First-principles data

crystal & space group & functional & average volume per atom [Å³ per atom] \\
\hline
Ag₃PSe₄ & Pmn2₁ & DFT-r2SCAN & 24.4 \\